{"formula": "amorphous InGaZnO4 quenched at 270 K/ps", "case": "O atom (bonded to 2 In and 2 Zn; 2.57 Å from the defect) at an O vacancy (charge 0; the missing O was bonded to 1 In, 2 Ga and 1 Zn; nearest metals Ga at 1.5 Å, Zn at 1.7 Å, Ga at 2.4 Å, In at 2.5 Å and In at 3.5 Å)", "xc": "LAK on r2SCAN geometries", "remark": "such values missed their lab check; a learned potential made the glass", "quadrupole coupling C_Q of ¹⁷O [MHz]": -1.69}
{"formula": "α-cristobalite SiO2(101) with 4.9 single silanols per nm²", "case": "band of the symmetric C-H stretch of CH3 bonded to N (4 modes per cell) at the reacting site before the step O-Hf(C5H5)(NMe2)2* → O-HfH(C5H5)(NMe2)* + MeN=CH2 (earlier: HfCp(NMe2)3 binds at O-H and loses NMe2 as HNMe2), 1.6 nm² cell", "xc": "r2SCAN+rVV10", "mean length of the stretching bonds [Å]": 1.100, "Cartesian force constant between the bond's two atoms (along the bond) [eV/Å²]": 27.8}
{"formula": "Si(111), with one H on each top Si atom", "case": "etch step (*Si)SiCl3 + HF(g) + H2O(g) → *SiH + H2O(g) + SiCl3F(g) (HF breaking the last Si-Si back bond, with H2O as the proton's relay), 1.15 nm² cell", "xc": "rev-vdW-DF2//r2SCAN+rVV10", "remark": "not checked against measurements", "co-adsorption energy of both molecules before reaction (negative if bound) [eV]": -0.72, "reaction energy (from the separated reactants to the separated products) [eV]": -0.86, "reaction energy (from the separated reactants to the adsorbed products, before desorption) [eV]": -1.24, "desorption energy of both gaseous products [eV]": 0.37}
{"formula": "unfunctionalized a-HfO2", "case": "reaction HfCl4 → HfCl3* + Cl* (dissociative adsorption), slab area 1.19 nm² per cell", "xc": "r2SCAN+rVV10", "remark": "one patch of a glass that a learned potential made", "zero-point correction to the activation barrier (from the adsorbed state) [eV]": 0.00, "zero-point correction to the transition-state energy (relative to the separated reactants) [eV]": 0.03, "zero-point correction to the reaction energy (from the separated reactants to the product) [eV]": 0.03}